DFT results

crystal, case, functional, refractive index n at 320 nm from the HSE06 band structure, birefringence at 320 nm from the HSE06 band structure
corundum-type indium oxide, wavelength: 320, DFT-HSE06, 2.19, 0.081